transition-state theory on HSE06-D3(BJ)//r²SCAN+rVV10 predicts that HfCl4 adsorbed on a full inhibitor layer of (dimethylamino)dimethyl(3,3,3-trifluoropropyl)silane (bound by SiMe2(C2H4CF3)(NMe2) + H* → SiC5H10F3* + C2H7N; 2.1 per nm²), less one molecule per cell, on amorphous SiO2 with 4.1 OH per nm² (1.45 nm² cell) (remark: not checked against measurements; one patch of a glass that a learned potential made; the slab has a lower form; with estimated vibrations) has an Arrhenius E_des for intact molecular desorption at 250 °C of 1.00 eV, a log10 of the molecular desorption rate constant in s⁻¹ at 150 °C of 5.8, a log10 of the molecular desorption rate constant in s⁻¹ at 250 °C of 8.1 and a log10 of the molecular desorption rate constant in s⁻¹ at 350 °C of 9.7.
transition-state theory on HSE06-D3(BJ)//r²SCAN+rVV10 predicts that diethylzinc adsorbed on a full inhibitor layer of butanethiol (bound by BuSH + OH* → C4H9S* + H2O; 3.3 per nm²), less one molecule per cell, on amorphous HfO2 with 6.7×10¹⁴ OH/cm² (1.19 nm² surface unit cell) (remark: not checked against measurements; one patch of a glass that a learned potential made; with estimated vibrations) has an Arrhenius E_des for intact molecular desorption at 250 °C of 0.67 eV, a log10 of the molecular desorption rate constant in s⁻¹ at 150 °C of 9.0, a log10 of the molecular desorption rate constant in s⁻¹ at 250 °C of 10.6 and a log10 of the molecular desorption rate constant in s⁻¹ at 350 °C of 11.6.
transition-state theory on r²SCAN+rVV10 gives bis(ethylcyclopentadienyl)ruthenium adsorbed on a full inhibitor layer of 1-hexene (bound by BuCHCH2 → C6H11* + ½ H2; 4.4 per nm²) on clean (0001) facet of Ru (1.57 nm² surface unit cell) (remark: not checked against measurements; with estimated vibrations) an Arrhenius E_des for intact molecular desorption at 250 °C of 0.57 eV, a log10 of the desorption prefactor of the molecularly adsorbed species in s⁻¹ at 250 °C of 18.2, a log10 of the molecular desorption rate constant in s⁻¹ at 150 °C of 11.4 and a log10 of the molecular desorption rate constant in s⁻¹ at 250 °C of 12.7.
transition-state theory on rev-vdW-DF2//r²SCAN+rVV10 predicts that dimethylbis(methylcyclopentadienyl)hafnium adsorbed on a full inhibitor layer of (dimethylamino)trimethylsilane (bound by SiMe3(NMe2) → SiC5H14N* + ½ H2; 2.0 per nm²), less one molecule per cell, on clean (110) facet of W (1.48 nm² surface unit cell) (remark: not checked against measurements; with estimated vibrations) has an Arrhenius E_des for intact molecular desorption at 250 °C of 1.81 eV, a log10 of the molecular desorption rate constant in s⁻¹ at 150 °C of -1.4, a log10 of the molecular desorption rate constant in s⁻¹ at 250 °C of 2.7 and a log10 of the molecular desorption rate constant in s⁻¹ at 350 °C of 5.5.
transition-state theory on rev-vdW-DF2//r²SCAN+rVV10 predicts that tricarbonyl(trimethylenemethane)ruthenium adsorbed on a full inhibitor layer of iodoethane (bound by EtI → C2H5* + I*; 1.7 per nm²), less one molecule per cell, on pristine (100) surface of TiN (1.78 nm² surface unit cell) (remark: not checked against measurements; a better pose may have been missed; its electronic state is in doubt; with estimated vibrations) has an Arrhenius E_des for intact molecular desorption at 250 °C of 0.89 eV, a log10 of the molecular desorption rate constant in s⁻¹ at 150 °C of 8.7, a log10 of the molecular desorption rate constant in s⁻¹ at 250 °C of 10.7 and a log10 of the molecular desorption rate constant in s⁻¹ at 350 °C of 12.1.